Simulation summary

compound & space group & theory & remark & energy of mixing ΔE$_{mix}$ (reference states: Ti$_3$Nb$_3$GeSi$_2$ and Ti$_3$Ta$_3$GeSi$_2$, both in space group P-62m) [meV atom⁻¹] \\
\hline
Ti3TaNb2GeSi2 & Amm2 & LDA+SOC & doubtful: it includes the strain energy of another functional's geometry & 0.195 \\